Computed values

IrPtSi [P4/nmm, No. 129] was studied in r²SCAN, where its resistivity times mean free path, ρλ (along c) equals 13.54 10⁻¹⁶ Ω m².
Mg2Ga2O5 [R3m] was studied in HSE06, where its calculated smallest direct gap equals 4.242 eV.
CaNiC [P42/mmc] was studied in PBEsol+DMFT, where its largest lasting moment of a d shell in the paramagnet equals 0.000 μB, its largest instantaneous moment of a d shell equals 0.929 μB and its mass enhancement of the quasiparticles equals 1.072.
Within vdW-DF3-opt2, GaNi$_2$La$_2$As [P$\bar{6}$m2, No. 187] is found to have a density of states within about 0.2 eV of the Fermi level of 0.793 states/eV per atom.